## orthorhombic TiAl5 (#65), (131) surface plane
r²SCAN results
surface energy: 0.95 J m-2

## tetragonal ordered Hf0.75Ti0.25O2 (#121), (001) surface plane
r²SCAN results
surface energy: 1.33 J m-2

## rhombohedral ordered In1.5Al0.5F3 (#148), (10-11) surface plane
r²SCAN results
remark: perhaps lowered by a distortion
surface energy: 0.25 J m-2

## tetragonal Sr3NbO5 (#123), (100) surface plane
r²SCAN+rVV10 results
surface energy: 1.01 J m-2

## Ti4CO3 (Pm-3m), (310) surface
r²SCAN results
surface energy: 1.53 J m-2

## cubic ScIr2Al (#225), (100) surface plane
PBEsol results
surface energy: 2.64 J m-2

## NF3 (Pnma), (100) surface
r²SCAN+rVV10 results
surface energy: 0.09 J m-2

## tetragonal PtZn4 (#87), (110) surface plane
r²SCAN results
surface energy: 1.27 J m-2

## SrBiCoTiO6 (P4mm), (001) surface
r²SCAN results
remark: may be polar
surface energy: 0.92 J m-2

## trigonal RuSi3B4C3 (#156), (01-12) surface plane
r²SCAN results
surface energy: 2.70 J m-2

## monoclinic SrY2Te4 (#10), (110) surface plane
r²SCAN+rVV10 results
surface energy: 0.57 J m-2

## monoclinic SrHf3S6 (#12), (130) surface plane
r²SCAN+rVV10 results
surface energy: 0.79 J m-2

## tetragonal GeB2Te (#122), (100) surface plane
r²SCAN results
remark: may be polar
surface energy: 0.90 J m-2

## tetragonal Ag3Cd3In (#107), (001) surface plane
r²SCAN results
surface energy: 0.67 J m-2

## tetragonal HgGaAlSiAs4 (#82), (103) surface plane
r²SCAN results
surface energy: 0.73 J m-2

## triclinic Li2Cd3SiTe3S3 (#1), (001) surface plane
r²SCAN results
surface energy: 0.30 J m-2

## β-NaFeO2-type MgSiN2, (210) surface plane
r²SCAN+rVV10 results
surface energy: 2.44 J m-2

## Rb2CdZn2GeTe6 (C2/c), (11-1) surface
r²SCAN results
remark: may be polar
surface energy: 0.28 J m-2

## cubic PaRu3B (#221), (211) surface plane
r²SCAN results
surface energy: 2.72 J m-2

## hexagonal Zr6BeB11 (#189), (10-11) surface plane
r²SCAN results
surface energy: 3.28 J m-2

## CoBO3 (R-3c), (20-25) surface, no spin
r²SCAN results
remark: may be polar
surface energy: 1.81 J m-2

## KNa3Ta4Si8O28 (P1), (110) surface
r²SCAN results
surface energy: 1.37 J m-2

## tetragonal Fe3Rh2Ir3 (#123), (104) surface plane
r²SCAN results
surface energy: 2.31 J m-2

## monoclinic HfSnS3 (#14), (110) surface plane
r²SCAN results
surface energy: 0.25 J m-2